r2SCAN gives Sc6IrBi2 in P-62m a volume of 23.3 Å³/atom. r²SCAN shifted to the HSE06 gap predicts that KVO$_{6}$S in P2$_{1}$2$_{1}$2$_{1}$ has an onset of direct absorption at 1 per μm of 3.30 eV, a calculated onset above band gap of 0.04 eV, an onset of direct absorption at 10 per μm of 3.86 eV, a direct absorption at 589 nm of 0.00 per μm and an efficiency of an ideal solar cell 0.5 μm thick by direct absorption of 1.9 %. r2SCAN gives Th$_{2}$Te$_{3}$O$_{11}$ in P2$_{1}$/c a mean Bader charge (Th) of 2.89 e, a mean Bader charge (Te) of 2.75 e and a mean Bader charge (O) of -1.28 e. r2SCAN gives defect chalcopyrite Ga$_{2}$CoS$_{4}$ a gap slope with pressure of -16.6 meV/GPa, a calculated gap slope with log volume of 0.84 eV, a log moment slope with log volume of 0.10 and a hydrostatic bulk modulus of 50.6 GPa. r²SCAN+rVV10 gives C$_{4}$H$_{10}$N$_{2}$ in P2$_{1}$/c a mean Bader basin volume (C) of 7.6 Å³, a mean Bader basin volume (H) of 6.2 Å³ and a mean Bader basin volume (N) of 12.6 Å³. r²SCAN+rVV10 predicts that CrAuTe$_{4}$ in P2/m has a log moment slope with log volume of 0.38 and a hydrostatic bulk modulus of 34.2 GPa. r²SCAN+rVV10 predicts that Ac$_{2}$PrRb$_{3}$Se$_{6}$ in C2/m has an electron mass (along b) of 0.46 m_e, an electron mass (at 9° from the normal to the ab plane) of 0.59 m_e and an electron mass (at 9° from a) of 0.76 m_e. HSE06 predicts that ordered Cs$_{0.5}$Rb$_{0.5}$SeH in Pm has a calculated least direct gap of 3.63 eV, a calculated band gap with spin-orbit coupling of 3.51 eV and a calculated least direct gap with spin-orbit coupling of 3.51 eV. r²SCAN+rVV10 gives AlCaC in R-3m a mean Bader charge (Ca) of 1.19 e, a mean Bader charge (Al) of 2.28 e and a mean Bader charge (C) of -3.03 e. r2SCAN predicts that AmOF in R-3m has a field gradient Vzz (O) of -0.43 ×10²¹ V/m², a field gradient's asymmetry (O) of 0.00, a quadrupole coupling size (O) of 0.264 MHz, a highest NQR line (O) of 0.079 MHz, a field gradient Vzz (F) of 1.26 ×10²¹ V/m² and a field gradient's asymmetry (F) of 0.00. HSE06 predicts that NaAu3HfTe4 in P-43m has a calculated band gap of 1.41 eV. r2SCAN gives BiHf$_{2}$P in R3m a resistivity times mean free path along worst axis of 138 ×10⁻¹⁶ Ω m². r2SCAN gives SnAuBa$_{4}$ in C2/c an electrons per atom (filled shells, Sn 5p) of 4.3 and a band centre from the Fermi level (filled shells, Sn 5p) of -1.23 eV. r²SCAN+U gives Ba2FeSnO6 in Fm-3m a volume of 13.3 Å³/atom. r²SCAN+U predicts that MgCrSF5 in P1 has a volume of 18.1 Å³/atom. HSE06 gives CuK$_{2}$Si$_{4}$O$_{10}$ in P2$_{1}$/m a sizes of the largest moments within atomic spheres (Cu) of 0.77 μB. r2SCAN gives CoMnN2 in I-42d a nearest neighbours (Mn–N) of 1.85 Å and a nearest neighbours (Co–N) of 1.92 Å. r2SCAN gives ScBaF$_{5}$ in C2/c a mean electron effective mass of 15.00 m_e. r²SCAN+rVV10 predicts that Fr2BeSe2 in C2/m has an energy above hull of 0.0 meV/atom, a density of 5.17 g/cm³ and a formation energy with spin-orbit coupling of -1.158 eV/atom. HSE06 gives TcLa$_{2}$O$_{6}$ in P2$_{1}$/c a calculated band gap of 1.36 eV. r2SCAN gives Zr$_{6}$Hf$_{2}$Mg in P-6m2 a quadrupole coupling size (Hf) of 995 MHz and a highest NQR line (Hf) of 213 MHz. r2SCAN gives Zr3ZnAl in Cmcm an elastic constant (C44) of 85.1 GPa, an elastic constant (C55) of 17.7 GPa and an elastic constant (C66) of 87.1 GPa. r2SCAN predicts that Co$_{6}$Y$_{12}$Si in Im-3 (remark: metallic, and in good metals electrons carry most of the heat) has a bulk over shear modulus of 1.68, a longitudinal sound speed of 4.36 km/s, a transverse sound speed of 2.51 km/s, a mean sound speed of 2.79 km/s, a Debye temperature of 290 K and a minimum lattice thermal conductivity of 0.63 W/(m K). r2SCAN predicts that Ga$_{5}$Au$_{2}$Ca in C2/m has a nearest neighbours (Au–Ga) of 2.55 Å and a nearest neighbours (Ca–Au) of 3.15 Å.